Simulation summary

## ordered Ga0.5Al0.5BN2 (Cm), [001] axis strained uniaxially by +3%
DFT-PBEsol results
static dielectric constant ε0: 10.8

## CaCN2 (R-3m), -1% biaxial strain in the (0001) plane
DFT-PBEsol results
static dielectric constant ε0: 8.0

## MgSiSb2 (Pna2_1)
DFT-PBEsol results
remark: doubtful
static dielectric constant ε0: 14.4

## cubic Cs3AlF6 (Fm-3m), +0.5% uniaxial strain along [110]
DFT-r2SCAN results
remark: doubtful: differences from other cells or methods may come from unequal k-meshes, smearings or other settings
static dielectric constant ε0: 9.4